We ran r2SCAN on a Zn atom (neighbours O at 1.92, 1.98 and 2.08 Å; H at 1.75 Å; nearest metal Zn at 2.95 Å; 1.75 Å from the defect) at an O vacancy holding one H (charge -1; as H on metal; the missing O was bonded to 2 Ga and 2 Zn; nearest metals Ga at 1.1 Å, Ga at 1.7 Å, Zn at 2.5 Å, Ga at 3.2 Å and Zn at 3.4 Å) in amorphous Ga-Zn oxide (Ga:Zn = 2:1) (remark: not checked against measurements; a learned potential made the glass; metals trap two of the electrons, and in HSE06 such forms are almost never as stable as charge +1; includes a lasting rearrangement of the glass; without the cell's charged background, about 0.2 eV higher per unit of positive charge; with the core hole its sign may differ) and found that its initial-state Zn 1s binding-energy shift (relative to its element's mean in the defect-free film) is 0.37 eV and its initial-state Zn 1s binding-energy shift (relative to the same atom without the defect) is 0.00 eV. We ran r2SCAN+rVV10 on the etch step (*O)3SiF + F2(g) → (*O)2SiF2 + *OF (F2 breaking the Si-O back bond) on α-cristobalite SiO₂(101) with a single-silanol density of 4.9 × 10^14 cm⁻² (1.63 nm² cell) (remark: not checked against measurements) and found that its adsorption energy before reaction (negative if bound) is -0.23 eV and its reaction energy (from the separated reactants to the product) is -1.38 eV. When tetragonal LaAuSb₂ in P4/nmm (r2SCAN structure) is calculated with r2SCAN with spin–orbit coupling (remark: without dispersion, so weakly bound layers or chains may lie too far apart), the mean Fermi velocity is 9.73 ×10⁵ m/s. We ran RPBE on Rh in Fm-3m (in shear on (110) along [001], other stresses relaxed) (remark: past the first instability in r2SCAN) and found that its true shear stress (at 14% shear strain) is 21.3 GPa, its true shear stress (at 17.5% shear strain) is 24.6 GPa, its true shear stress (at 21% shear strain) is 27.0 GPa, its true shear stress (at 24.5% shear strain) is 28.5 GPa, its true shear stress (at 28% shear strain) is 29.1 GPa and its true shear stress (at 29.8% shear strain) is 28.9 GPa. We ran ωB97M-V/SMD//B3LYP-D4 with no outer waters on Ti(OH)₄(H₂O)₂ + C₆H₁₃NO₄ = Ti(C₆H₁₁NO₄)(OH)₂ + 4 H₂O (aqueous) (ligand, in any protonation state: bicinate) (remark: not checked against measurements, and ωB97M-V/SMD's mean absolute error on binding constants is 8.1 log units) and found that its log10 of the equilibrium constant at 25 °C is 13.7 and its standard Gibbs energy of reaction at 25 °C is -78.3 kJ/mol. When the reaction Ti(CH3CH(CH3)O)2(NH2)* → Ti(CH3CH(CH3)O)2* + NH2* on N/Ti-terminated TiN(100) is calculated with rev-vdW-DF2 (remark: this method puts whole depositions too far uphill), the reaction energy (each species adsorbed separately) is 1.08 eV. When a Ti atom (bonded to 4 I, and to 2 Ru and 2 Al of the surface) of intact adsorbed TiI4 on RuAl(110) (clean surface) (coverage 1.00 per nm²) is calculated with PBEsol ΔSCF on r2SCAN+rVV10 geometries (remark: not checked against measurements; partly dissociated, with a bond stretched by over 18%; at best metastable, as a reacted form is lower; less sure for a transition metal in a compound), the core-level Ti 2p3/2 binding-energy shift (relative to Ti bonded to 4 I in gaseous titanium tetraiodide, after adding the adsorbate-free surface's work function) is -3.68 eV. When Ti randomly substituted for Si in orthorhombic TiSi in Pnma (6.2 per 100 lattice sites, or 12% of the Si sites) is calculated with PBEsol, the typical distance from Si to the nearest Si is 2.40 Å, the typical distance from Si to the nearest Ti is 2.53 Å and the typical distance from Ti to the nearest Ti is 2.74 Å. When the reaction MoOCl4(g) + 5 SiH3Cl(g) → MoSi2(s) + 2 SiCl2(g) + SiO(g) + 5 H2(g) + 5 HCl(g) is calculated with optB88-vdW//rev-vdW-DF2 (remark: this method missed its lab check, putting depositions too far uphill), the electronic reaction energy is 4.43 eV, the reaction free energy with each gas at 1 bar (200 °C) is -0.02 eV, the reaction free energy with each gas at 1 bar (300 °C) is -0.87 eV and the reaction free energy with each gas at 1 bar (400 °C) is -1.72 eV. We ran r2SCAN with HSE06 band edges on a substitutional Mg impurity at the Zr site in triclinic ordered Hf₀.₅Zr₀.₅O₂ in P-1 (an ordered alloy, with the pure elements as reservoirs) (remark: not checked against measurements) and found that its formation energy with Fermi level in mid gap is 4.54 eV and its most stable charge with Fermi level in mid gap is -2 e. We ran HSE06 on r2SCAN geometries on an In atom (neighbours O at 2.11, 2.18, 2.18, 2.22, 2.23 and 2.26 Å; nearest metal Ga at 3.06 Å; 4.13 Å from the defect) at interstitial H (charge 0; as H on metal; nearest metals Zn at 1.7 Å, Zn at 1.9 Å, Zn at 2.7 Å, In at 2.8 Å and Zn at 2.8 Å) in amorphous 1:3:2 indium-gallium-zinc oxide (remark: a learned potential made the glass; this method's Ga and In couplings were 30 to 70% too small in two measured radicals; the isotropic part lacks core polarization; this form is never the stable one in HSE06) and found that its isotropic ¹¹⁵In hyperfine coupling is -18.8 MHz, its principal ¹¹⁵In hyperfine value (smallest in size) is -17.3 MHz, its principal ¹¹⁵In hyperfine value (middle in size) is -19.4 MHz and its principal ¹¹⁵In hyperfine value (largest in size) is -19.7 MHz. We ran optB88-vdW//rev-vdW-DF2 on star-C4 adsorbed on Al/Co-terminated CoAl(110) (star-C4: three bare carbon atoms around a fourth) (remark: the same calculation in rev-vdW-DF2 missed its lab check; the program warned about an electronic state) and found that its formation energy (against CH4(g) and H2(g)) is 7.99 eV. When an O atom (bonded to 1 In, 1 Ga and 1 Zn; 3.42 Å from the defect) at an O vacancy (charge +2; the missing O was bonded to 1 Ga and 2 Zn; nearest metals Ga at 2.5 Å, Zn at 2.8 Å, Zn at 2.9 Å, In at 3.0 Å and Ga at 3.7 Å) in a-InGaZnO₄ (low density, 4.75 g/cc) is calculated with r2SCAN (remark: not checked against measurements; a learned potential made the glass; without the cell's charged background, about 0.2 eV higher per unit of positive charge; with the core hole its sign may differ), the initial-state O 1s binding-energy shift (relative to its element's mean in the defect-free film) is -0.42 eV and the initial-state O 1s binding-energy shift (relative to the same atom without the defect) is 0.06 eV. We ran PBE0-D3(BJ)//ωB97X-D3(BJ) on the gas-phase dissociative electron attachment e⁻ + SiCl(NCO) → Si(NCO)⁻ + Cl (remark: not checked against measurements) and found that its thermochemical threshold energy at 0 K is 3.04 eV. When orthorhombic Lu₃Cu₄Si₄ in Immm (r2SCAN structure, axes a < b < c) is calculated with LAK + Boltzmann transport with a constant mean free path (remark: the same calculation in r2SCAN missed its lab check; so anisotropic that a polycrystal's value can lie far from the mean), the apparent carrier density from the size of the mean Hall coefficient at 295 K is 0.908 ×10²² cm⁻³ and the Hall mobility at 295 K per nm of mean free path is 2.44 cm²/(V s). When vacant O site in amorphous Ga–Zn oxide (Ga:Zn = 1:2) (156-atom sample no. 4) is calculated with HSE06 (relaxed in HSE06) + transition-state theory with r2SCAN prefactors (remark: a learned potential made the glass; not checked against measurements), the log10 of the defect's diffusivity in cm²/s (charge +2, at 100 °C) is -26.2, the log10 of the defect's diffusivity in cm²/s (charge +2, at 200 °C) is -20.5, the log10 of the defect's diffusivity in cm²/s (charge +2, at 300 °C) is -16.9 and the log10 of the defect's diffusivity in cm²/s (charge +2, at 400 °C) is -14.3. We ran HSE06-D3(BJ)//r2SCAN+rVV10 with a ωB97M-V cluster correction on the reaction AsH3(g) + Cl* → AsH2* + HCl(g) (exchange with a surface group; the two bonds swap partners) at a surface Si atom on Cl:Si(001)-2×1 (2.36 nm² cell) (remark: not checked against measurements) and found that its activation barrier (from the adsorbed state) is 1.28 eV, its transition-state energy (relative to the separated reactants) is 1.11 eV and its reverse barrier (from the adsorbed products) is 0.67 eV. When a C atom (bonded to 3 H and C; one of 2 alike) of intact adsorbed AlMe2(OiPr) on Ir(111)-(2×2)-O (θ = 1/4, fcc sites) (coverage 0.98 per nm²) is calculated with r2SCAN+rVV10 (remark: at best metastable, as a reacted form is lower), the bond length C-H is 1.09 Å, the bond length C-C is 1.52 Å and the height above the adsorbate-free surface's top heavy atom is 2.7 Å. When aqueous-phase Si–N bond cleavage by H2O, aided by ethylenediamine, in the SiN_x model cluster Si(NHSiH₃)₂(OH)-NHSiH₃ (3 further explicit waters, etchant at 1 mol/L, associative path) is calculated with LC-ωPBE-D3(BJ)/SMD//B3LYP-D4 (remark: this method missed its lab check), the Gibbs energy of the product complex relative to the separated reactants (25 °C) is -5.9 kJ/mol. We ran transition-state theory on HSE06-D3(BJ)//r2SCAN+rVV10 on the reaction O-H* + Hf(NMe2)4 → O-Hf(NMe2)3* + HNMe2 (Hf(NMe2)4 = tetrakis(dimethylamido)hafnium) at a full inhibitor layer of (dimethylamino)trimethylsilane (bound by SiMe3(NMe2) + H* → SiC3H9* + C2H7N; 3.0 per nm²) on hydroxylated m-ZrO₂(-111) with 4.5 bridging OH/nm² (1.33 nm² cell, gas at 10 Pa) (remark: not checked against measurements; from a constrained structure, not a true saddle; with estimated vibrations) and found that its Arrhenius activation energy of the reaction from the adsorbed state (250 °C) is 3.84 eV, its log10 of the rate constant of the reaction from the adsorbed state in s⁻¹ (250 °C) is -29.9 and its log10 of the reaction probability per collision (250 °C) is -42.6. We ran rev-vdW-DF2 on the band of the N-H stretch of NH bonded to two Si (6 modes per cell) on (10-10) face of beta-Si₃N₄ carrying 4.5 NH₂ sites and 4.5 NH sites per nm² (1.3 nm² cell) (remark: such values missed their lab check in r2SCAN+rVV10) and found that its harmonic wavenumber (intensity-weighted mean) is 3412 cm-1. When substitutional F at the O site in a-InGaZnO with In:Ga:Zn = 5:1:3 (mean over sites) is calculated with HSE06 (remark: a learned potential made the glass; not checked against measurements; the sites that gave a value needn't be typical), the reaction energy of filling the O vacancy (negative if favourable) (from ½F2, charge 0 when empty and +1 when filled, Fermi level at the conduction band minimum) is -4.69 eV and the reaction energy of filling the O vacancy (negative if favourable) (from ½F2, charge +2 when empty and +1 when filled, Fermi level at the conduction band minimum) is -4.11 eV. When Ru in place of one Al atom in the top plane of the Al-terminated θ-CuAl2(001) surface (Ru relaxes off the site) is calculated with rev-vdW-DF2 (remark: this method missed its lab check on pure metals; run without spin, though it may be magnetic), the substitution energy (Ru taken from solid Ru, Al returned to solid Al) is 0.09 eV and the segregation energy (from the like site 4.7 Å deep, negative if this site is favored) is 0.18 eV. We ran transition-state theory on rev-vdW-DF2//r2SCAN+rVV10 (no better than guessing on published processes) on the initial uptake of tricarbonyl(trimethylenemethane)ruthenium after the inhibitor pentanenitrile (100 Pa; a layer with a one-molecule gap in each cell wherever it stays) on bare Ru(0001) versus methylated amorphous SiO2 (a model of SiOCH), with 2.8 Si-CH3 and 1.4 OH per nm² (precursor at 10 Pa) (remark: this method missed its lab check on sticking probabilities; first steps on ideal surfaces, not a film's selectivity; one patch of a glass that a learned potential made; the limits are for a further step that takes 1 s or no time; the slab may have a lower form; this approach missed its lab check on selectivity; uptake on Ru(0001) may be too high; uptake on SiOCH may be too low) and found that its lower limit of log10 of the uptake rate on Ru(0001) over that on SiOCH (250 °C) is 9.9, its lower limit of log10 of the uptake rate on Ru(0001) over that on SiOCH (350 °C) is 9.0, its upper limit of log10 of the uptake rate on Ru(0001) over that on SiOCH (250 °C) is 12.3 and its upper limit of log10 of the uptake rate on Ru(0001) over that on SiOCH (350 °C) is 13.1. When the dissociation of aqueous C₆H₁₆NO₃⁺ into H⁺ and C₆H₁₅NO₃ (ligand, in any protonation state: triethanolamine) is calculated with ωB97M-V/SMD//B3LYP-D4 with 12 explicit outer waters plus a DLPNO-CCSD(T) correction found without them (remark: the method's mean absolute error on like measurements is 1.0 log units), the pKa at 25 °C is 11.4. We ran r2SCAN+rVV10//PBE0-D3(BJ) on the gas-phase reaction TaCp(CO)4 → Ta(CO)4 + Cp (remark: not checked against measurements) and found that its reaction enthalpy at 298 K is 492.7 kJ/mol. We ran ωB97M-V//ωB97X-D3(BJ) on the gas-phase dissociation Ag(allyl)⁻ → Ag + allyl⁻ (remark: not checked against measurements) and found that its dissociation energy at 0 K is 1.50 eV. We ran ωB97X-D3(BJ) on the abstraction reaction WF₆ + SiH₃ → WF₅ + SiH₃F in the gas phase and found that its activation entropy at 298 K and 1 bar (from separated reactants, doublet path) is -123.6 J/(mol K) and its zero-point contribution to the activation enthalpy (from separated reactants, doublet path) is 3.0 kJ/mol. When [Bi(HO₂)(OH)(H₂O)₃]⁺ dissolved in water (roughly square pyramidal, singlet, ligand bound by 1 O, protonated at O; ligand, in any protonation state: peroxide) is calculated with ωB97M-V/SMD//B3LYP-D4 with 12 explicit outer waters, the total intrinsic atomic orbital charge on the outer waters is 0.24 e. We ran LC-ωPBE-D3(BJ)/SMD//B3LYP-D4 on the aqueous cleavage of the Si-O bond of SiF3-OB(OH)3⁻ (a cluster model of borosilicate glass) by HF with H3O⁺ (3 further explicit waters, etchant at 1 mol/L, its parts already together, associative path) (remark: this method missed its lab check) and found that its Gibbs energy of the reactant complex relative to the separated reactants (25 °C) is -19.9 kJ/mol, its Gibbs energy of the first transition state relative to the separated reactants (Si-F forms and H transfer, 25 °C) is 6.1 kJ/mol, its Gibbs energy of the first intermediate relative to the separated reactants (adduct, 25 °C) is -37.5 kJ/mol, its Gibbs energy of the second intermediate relative to the separated reactants (adduct, 25 °C) is -22.2 kJ/mol, its Gibbs energy of the third transition state relative to the separated reactants (Si-O forms, 25 °C) is -6.2 kJ/mol and its Gibbs energy of the third intermediate relative to the separated reactants (adduct, 25 °C) is -42.0 kJ/mol. When the gas-phase dissociative electron attachment e⁻ + AlMe2(nBu) → AlMe(nBu)⁻ + CH3 is calculated with PBE0-D3(BJ)//ωB97X-D3(BJ) (remark: not checked against measurements), the thermochemical threshold energy at 0 K is 2.56 eV. We ran PBEsol on interfacial Ta in the Ir(111)/Ti-TiN(111) coincidence interface (Ti-terminated TiN) (one solute atom per 1.02 nm², matched at 16:13 surface cells, rotated by 13.9°, TiN strained by 0.8% and 0.8%) (remark: the same calculation in r2SCAN missed its lab check; an idealized interface, with no sites tried inside the TiN; the conductor would break within itself first) and found that its Rice-Wang change in the work of separation per solute atom (negative if embrittling) (solute on the TiN fracture surface) is 4.48 eV.